Simulation summary

Crystal & Symmetry & Theory & Lattice parameter a [Å] & b [Å] & c lattice constant [Å] & ρ_calc [g/cc] & Average nearest-neighbor distance [Å] & Distance from iron to the closest atom in its first coordination shell [Å] \\
\hline
orthorhombic Fe3CoPt3Ni5 & Pmm2 & DFT-PBE & 3.687 & 3.695 & 10.98 & 12.27 & 2.557 & 2.490 \\